Simulation summary

compound, space group, system, method, result
tetragonal Ba₅Bi₂O₂, P4/mmm, (210) surface, r2SCAN+rVV10, surface energy 0.61 J/m²
Mg3WN4, Pmn21, -, "Meep, on r2SCAN with the gap of HSE06", wire-grid extinction ratio at 193 nm 36.9 dB; wire-grid transmittance at 193 nm 22 %
Cd5SeS4, R3m, -, strained cells' stresses (r2SCAN+rVV10), "longitudinal modulus, as AMSET was given it 82 GPa"
tetragonal NaAlTe₂, I4/mcm, -, r2SCAN+rVV10, density 4.42 g/cm³; energy above competing phases -5 meV/atom; cohesive energy 3.28 eV/atom